At the PBEsol level, MoAlSb (No. 107) shows a formation energy of -0.18 eV per atom.